Simulation summary

| Compound | Symmetry | System | Theory | Remark | Result |
|---|---|---|---|---|---|
| H-adsorbed Si(100) (θ = 3.4 H/nm², clean starting surface: p(2×2), buckled dimers) | - | removal of one surface atom as SiH(g), 1.18 nm^2 surface supercell | HSE06//r²SCAN+rVV10 | not checked against measurements; an upper bound | E_rem, lowest value among the sites found, any ligands sourced from the surface 6.79 eV |
| Ru at the grain boundary of a Σ3 (112)[11̄0] symmetric tilt bicrystal of fcc Cu | - | on Cu sites, solute coverage 6.39 atoms/nm² | LAK + Landauer transport | the same calculation in r2SCAN missed its lab check on pure metals' clean boundaries; may not be converged | excess specific resistance relative to the clean boundary 0.389 fΩ m²; specific resistance 0.498 fΩ m²; mean electron reflectance 35.9 %; area-normalized Landauer conductance 0.7214 ×10¹⁵ S/m² |
| amorphous SiO₂ film surface with an areal OH density of 4.1/nm² | - | reaction O-[C4H12NSi]* + Hf(NEtMe)4 → O-Hf(NEtMe)3* + [C4H12NSi]NEtMe (Hf(NEtMe)4 = tetrakis(ethylmethylamido)hafnium) at a full inhibitor layer of bis(dimethylamino)dimethylsilane (bound by SiMe2(NMe2)2 + H* → SiC4H12N* + C2H7N; 2.1 per nm²), simulation cell cross-section 1.45 nm² | r²SCAN+rVV10 | an unconfirmed saddle; one patch of a glass that a learned potential made; the slab has a lower form | d_TS(Si–N), reacting atoms 2.37 Å; d_TS(Hf–O), reacting atoms 4.27 Å; d_TS(Si–O), reacting atoms 1.77 Å; d_TS(Hf–N), reacting atoms 2.22 Å |
| bare monoclinic HfO2(-111) | - | ordered monolayer of the phosphonic acid C12H27O3P (R-PO(OH)2 → RPO3H* + H*, R = dodecyl, H* on a surface anion), 4.58 molecules per nm², 2 per cell | r²SCAN+rVV10 on rev-vdW-DF2 geometries | this kind of calculation missed its lab check; such changes were mostly too negative; a proton has passed between the heads, so the equation gives their average form | coating-induced vacuum level shift without band bending -1.26 eV |
| GaAs (gallium monoarsenide) | - | nitrogen–vacancy defect pair (N_As–V_As), charge 0, spin 1/2, about C1 symmetry, nucleus: Ga with 3 As at 2.49 to 2.60 Å and 1 Ga at 2.90 Å, 4.12 Å from the atom with the most spin | PBEsol on HSE06 geometries | this charge is never the stable one | spin-up minus spin-down electron count in the atom's Voronoi cell 0.034 electrons |
| F atom transfer from adsorbed SiFN(CH₃)₂ to the Si-terminated C54-TiSi₂(111) surface, leaving SiN(CH₃)₂* | - | - | harmonic transition-state theory on rev-vdW-DF2 | this method missed its lab check on barriers | log10 of the forward rate constant in s⁻¹ at 200 °C 5.3; log10 of the forward rate constant in s⁻¹ at 300 °C 6.9; log10 of the forward rate constant in s⁻¹ at 400 °C 7.9; common logarithm of the rate constant of the back reaction in s⁻¹ per site, at 300 °C and unit coverages 9.2 |
| otherwise clean Si₀.₅Ge₀.₅(001)-(2×1) coherently strained to Si (−2.0% strain) | - | reaction GeH2* → GeH* + H* (decomposition of an adsorbed fragment; the group's H moves to a surface Ge atom that is bonded to its site) bridging neighbouring atoms of two dimers in one row (Si and Si), periodic surface cell, 2.36 nm² | r²SCAN+rVV10 | this method missed its lab check on barriers; a state with two lone dangling bonds may have a lower, spin-polarized form; one random arrangement of the alloy; other bonds change too | activation energy of the reverse reaction 1.09 eV |
| aqueous reaction of HF with the hydrogen-terminated Si10 cage that cleaves the SiH(OH)-Si bond at an edge site representing the (100) surface | - | 1 M etchant, 3 more waters treated explicitly, associative channel | r²SCAN-D4/SMD//B3LYP-D4 | this method missed its lab check; the change with temperature is unreliable | lg(k/s⁻¹) per bond from Eyring theory at 80 °C and c(etchant) = 1 mol/L 1.2 |
| substitutional N at the O site in a-InGaZnO with In:Ga:Zn = 1:2:1 | - | where the host O had bonds of 1.84 Å to Ga, 1.92 Å to Zn and 2.10 Å to In | HISS | a learned potential made the glass; not checked against measurements, and a related check on crystals missed; a single hole may be bound too weakly; one site in one model | (0/+) charge transition level below the CBM 2.23 eV; (0/+) charge transition level above the VBM 1.54 eV |
| SiC | P63mc | Al on Si's site at the Si core of the basal 90° Shockley partial, 4H polytype, Burgers vector 1/3⟨1-100⟩, line along ⟨11-20⟩, glide plane (0001), core structure: glide set, with the double-period reconstruction, one defect per 12.3 Å of line | r²SCAN | - | shortest interatomic distance to Al at the core in charge state -1 2.02 Å; Loewdin partial charge of the aluminum atom at the dislocation core, for overall defect charge -1 0.83 e; core-centre distance of the minimum-energy site, charge -1 2.0 Å; excess Voronoi volume of its most stable site in the clean dislocation core, for charge state -1 8.1 % |
| gas-phase reaction PbH4 → PbH2 + H2 | - | - | PBE0-D3(BJ) | not checked against measurements | one-step activation enthalpy at 298 K 160.6 kJ mol⁻¹; entropy change from reactants to transition state at 298 K and 1 bar, one step 22 J/(mol K) |
| InGaZnO₄ quenched into the amorphous state at 270 K ps⁻¹ | - | In atom (bonded to 5 O; 3.18 Å from the defect) at an O vacancy holding two H (charge 0; as two H on metals; the missing O was bonded to 2 In and 1 Ga; nearest metals Ga at 1.8 Å, In at 2.3 Å, Zn at 2.8 Å, In at 2.9 Å and Zn at 3.5 Å) | HSE06 on r²SCAN geometries | such values missed their lab check, which had only other elements; a learned potential made the glass; includes a lasting rearrangement of the glass | ¹¹⁵In nuclear quadrupole coupling constant (C_Q) 172 MHz |
| Ru(0001), with a full layer of H in fcc hollows | - | (cyclopentadienyl)tris(dimethylamido)hafnium adsorbed, 1.01 nm² cell | transition-state theory on optB88-vdW//r²SCAN+rVV10 | not checked against measurements; a lower, reacted state exists; another reaction may be faster | molecular desorption activation energy from the local Arrhenius slope at 250 °C 1.02 eV; log10 of the molecular desorption rate constant in s⁻¹ at 150 °C 6.9; log10 of the molecular desorption rate constant in s⁻¹ at 250 °C 9.3; log10 of the molecular desorption rate constant in s⁻¹ at 350 °C 10.9; log10 of the molecular desorption rate constant in s⁻¹ at 450 °C 12.0 |
| W on Ti's site in amorphous TiN | - | mean over sites | RPBE on r²SCAN geometries | not checked against measurements; a learned potential made the glass | E_sub (vs. bulk W and bulk Ti) 2.50 eV |
| gaseous GaMeEt⁻ | - | singlet, anion of: ethyl(methyl)gallium | ωB97X-D3(BJ) | - | zero-point energy 2.637 eV |
| adsorbed SiF₂ on Mo(111) | - | - | detailed balance with unit sticking on rev-vdW-DF2 | this method missed its lab check on binding energies | log10 of the desorption rate constant in s⁻¹ at 200 °C -14.1; log10 of the desorption rate constant in s⁻¹ at 300 °C -8.7; log10 of the desorption rate constant in s⁻¹ at 400 °C -4.9 |